Calculated properties

MgTaCu4 (F-43m) by PBEsol => room-temperature resistivity 39.1 uOhm cm
AuCuLaGe<sub>2</sub> (I-4m2, no. 119) by r2SCAN => room-temperature resistivity 26.7 uOhm cm
Mo2Zn (P-3m1), on the lattice of Mo2Al by r2SCAN => room-temperature resistivity 11.1 uOhm cm
CoGe2 (Pnnm) by r2SCAN => room-temperature resistivity 29.9 uOhm cm [measured: CoGe2 (phase not stated): resistivity 35 μΩ cm]
Al<sub>3</sub>WNb<sub>2</sub> (R-3m, no. 166) by PBEsol => room-temperature resistivity 59.2 uOhm cm
Ni2PdSi2 (P4/mbm) by r2SCAN => room-temperature resistivity 19.5 uOhm cm
SnNi<sub>2</sub>Sb (P-6m2, no. 187), (0001) plane strained biaxially by +1.2% by r2SCAN => room-temperature resistivity 7.5 uOhm cm
ordered Ti<sub>0.5</sub>Zr<sub>0.5</sub>Zn (Fm-3m, no. 225) by r2SCAN (remark: doubtful: two programs disagree under PBEsol) => room-temperature resistivity 31.5 uOhm cm